Simulation summary

PET-MAD-S 1.6 (machine-learned potential) gives AlGa₃N₃P (Pm) a frequency of the lowest Γ-point optical mode (negative values denote imaginary frequencies) of 119.5 cm-1.

PBEsol gives Ni₄Co₂Fe₃Mn (Pmm2) (remark: doubtful) a density of states within about 0.2 eV of the Fermi energy of 1.082 states/eV per atom, a spin polarization ratio near the Fermi energy of -33.81 % and a largest atomic spin magnetic moment of 2.615 Bohr magnetons.

r²SCAN gives Co₉NbHf₂ (R3̄m) (with the lattice vectors of Hf₂ZrCo₉) an average nearest-neighbor distance ⟨dNN⟩ of 2.432 angstrom and an average distance from the Nb site to its 20 nearest neighbors of 2.958 angstrom.

AM05 predicts that In5SnSb2AsTe (P1) (remark: doubtful: it includes the strain energy of another functional's geometry) has a heat of formation of -0.12 eV/atom.